Relaxed structures from a DFT study of the gas-phase protolysis Ni(tmeda)Cl2 + HN(CH3)2 → Ni(N(CH3)2)(tmeda)Cl + HCl; tmeda: tetramethylethylenediamine

They can include metastable forms and fragments. Learned potentials proposed many of the starting structures.

A free molecule (8 C, 1 Cl, 22 H, 3 N and 1 Ni atoms, triplet), relaxed in ωB97X-D3(BJ):
35
pbc="F F F"
Ni -0.23 0.916 0.517
C 0.98 -0.755 2.632
H 1.252 -1.732 3.075
H 1.884 -0.187 2.388
H 0.423 -0.156 3.362
N 0.145 -0.95 1.434
C -1.087 -1.647 1.828
H -0.858 -2.626 2.29
H -1.634 -1.026 2.548
H -1.729 -1.799 0.955
C 0.87 -1.695 0.39
H 0.132 -2.032 -0.352
H 1.352 -2.599 0.809
C 1.917 -0.812 -0.278
H 2.461 -1.389 -1.05
H 2.658 -0.487 0.465
N 1.307 0.398 -0.856
C 0.663 0.108 -2.145
H 0.128 1.002 -2.492
H -0.076 -0.693 -2.033
H 1.413 -0.19 -2.903
C 2.312 1.457 -1.032
H 1.822 2.352 -1.439
H 3.111 1.133 -1.725
H 2.732 1.727 -0.056
C -2.359 2.179 -0.67
H -3.438 2.331 -0.458
H -2.219 2.38 -1.757
H -1.808 2.956 -0.112
N -1.913 0.854 -0.282
C -2.606 -0.148 -1.043
H -2.222 -1.16 -0.832
H -3.696 -0.163 -0.83
H -2.509 0.006 -2.143
Cl 0.823 2.446 1.797

A free molecule (8 C, 1 Cl, 22 H, 3 N and 1 Ni atoms, singlet), relaxed in ωB97X-D3(BJ):
35
pbc="F F F"
Ni 0.477 0.152 0.56
C -1.634 -1.815 -0.011
H -0.838 -2.567 -0.101
H -1.889 -1.688 1.048
H -2.517 -2.147 -0.588
N -1.146 -0.52 -0.51
C -2.206 0.486 -0.33
H -3.12 0.197 -0.882
H -2.418 0.553 0.745
H -1.867 1.469 -0.684
C -0.739 -0.639 -1.922
H -0.217 -1.599 -2.04
H -1.619 -0.662 -2.591
C 0.188 0.503 -2.286
H -0.357 1.457 -2.244
H 0.567 0.39 -3.319
N 1.296 0.578 -1.317
C 2.32 -0.446 -1.591
H 2.768 -0.296 -2.592
H 1.878 -1.45 -1.542
H 3.093 -0.376 -0.816
C 1.916 1.913 -1.377
H 1.173 2.673 -1.096
H 2.739 1.956 -0.656
H 2.287 2.123 -2.398
C -0.618 1.031 2.939
H 0.322 1.352 3.43
H -1.373 0.859 3.733
H -0.976 1.876 2.325
N -0.474 -0.165 2.125
C 0.066 -1.244 2.936
H -0.646 -1.504 3.745
H 0.214 -2.152 2.325
H 1.038 -1 3.408
Cl 2.312 0.702 1.575

The reactants' complex (8 C, 2 Cl, 23 H, 3 N and 1 Ni atoms, triplet), relaxed in ωB97X-D3(BJ):
37
pbc="F F F"
Ni -0.296 0.62 -0.162
C -2.402 -1.388 -1.423
H -1.586 -1.657 -2.102
H -3.099 -2.241 -1.315
H -2.926 -0.541 -1.882
N -1.887 -0.986 -0.105
C -3.037 -0.636 0.745
H -2.689 -0.338 1.739
H -3.736 -1.49 0.823
H -3.568 0.216 0.297
C -1.114 -2.076 0.51
H -1.657 -3.038 0.431
H -1.004 -1.843 1.578
C 0.255 -2.205 -0.14
H 0.143 -2.327 -1.225
H 0.778 -3.102 0.242
N 1.08 -1 0.089
C 2.158 -0.938 -0.91
H 2.781 -0.054 -0.718
H 1.722 -0.843 -1.912
H 2.799 -1.837 -0.853
C 1.662 -1.027 1.442
H 2.209 -0.095 1.624
H 0.87 -1.084 2.196
H 2.35 -1.886 1.546
Cl -0.37 0.761 -2.475
Cl -0.701 1.201 2.027
C 2.09 2.567 0.614
H 1.67 2.56 1.629
H 2.831 1.759 0.535
H 2.606 3.528 0.438
N 1.006 2.349 -0.346
H 1.374 2.191 -1.279
C 0.099 3.506 -0.404
H 0.644 4.439 -0.634
H -0.403 3.608 0.568
H -0.654 3.329 -1.186

The reactants' complex (8 C, 2 Cl, 23 H, 3 N and 1 Ni atoms, triplet), relaxed in ωB97X-V:
37
pbc="F F F"
Ni -0.294 0.617 -0.16
C -2.396 -1.385 -1.426
H -1.582 -1.661 -2.106
H -3.094 -2.238 -1.309
H -2.923 -0.541 -1.89
N -1.88 -0.973 -0.108
C -3.039 -0.629 0.736
H -2.7 -0.33 1.734
H -3.733 -1.49 0.808
H -3.574 0.22 0.284
C -1.115 -2.07 0.512
H -1.665 -3.029 0.429
H -1.009 -1.838 1.583
C 0.257 -2.205 -0.134
H 0.148 -2.336 -1.221
H 0.78 -3.099 0.258
N 1.081 -0.994 0.089
C 2.163 -0.947 -0.91
H 2.795 -0.066 -0.723
H 1.73 -0.856 -1.916
H 2.797 -1.852 -0.846
C 1.671 -1.028 1.441
H 2.225 -0.098 1.625
H 0.883 -1.085 2.202
H 2.357 -1.891 1.537
Cl -0.366 0.761 -2.478
Cl -0.706 1.2 2.032
C 2.086 2.565 0.608
H 1.678 2.564 1.63
H 2.83 1.758 0.523
H 2.598 3.527 0.42
N 0.99 2.342 -0.34
H 1.353 2.189 -1.279
C 0.09 3.507 -0.392
H 0.642 4.435 -0.629
H -0.403 3.617 0.585
H -0.672 3.338 -1.168
